Computed values

Crystal	Case	Functional	Remark	Result
Si(100)-(2×1):Cl with Cl–Si–Si–Cl dimers	surface Si atom (bonded to Cl and 2 Si, and to C of the adsorbate; 1.8 Å below the adsorbate-free surface's top heavy atom) beside reacted benzaldehyde (inserted into a surface Si-Si bond), surface concentration Γ = 0.85 nm⁻²	HSE06 ΔSCF on r²SCAN+rVV10 geometries	its lab check passed, but had no case like this; other products may be lower	binding energy Eb of the silicon 2p3/2 level with respect to the vacuum level of the surface without adsorbates (calibrated to one measured line) 105.92 eV; binding energy offset of the silicon 2p3/2 photoemission peak from the substrate's own peak 0.85 eV
α-cristobalite SiO2(101) with 2.4 OSiMe3 and 2.4 OH per nm²	surface Si atom (bonded to O and 2 C, and to O of the adsorbate; 1.4 Å below the adsorbate-free surface's top heavy atom) beside reacted CF3COOH (turned into C3H4F3O2 (with CH3 from the slab, on Si)), coverage 0.61 per nm²	r²SCAN ΔSCF on r²SCAN+rVV10 geometries	its lab check passed, but had no case like this; one of several forms of this termination; other products may be lower	binding energy Eb of the silicon 2p3/2 level with respect to the vacuum level of the surface without adsorbates (calibrated to one measured line) 106.47 eV; binding energy offset of the silicon 2p3/2 photoemission peak from the substrate's own peak -1.37 eV; Si 2p3/2 initial-state shift vs. the substrate line -1.17 eV; final-state term of ΔEB(Si 2p3/2) relative to the substrate peak -0.20 eV